First-principles data

(101)-oriented alpha-cristobalite SiO$_2$ with 4.9 Q3 Si-OH surface sites per nm², band of the Si-O stretch of OH bonded to Si (2 modes per cell) at the reacting site before the step O-Ru(C5H5)* + H2O → O-Ru(OH)* + CpH (earlier: RuCp2 binds at O-H and loses Cp as CpH), 1.6 nm² cell by r²SCAN+rVV10 (remark: such values missed their lab check in r2SCAN+rVV10) -> harmonic vibrational frequency of the band's lowest mode 910 cm^-1, harmonic wavenumber of the highest mode in the band 928 cm^-1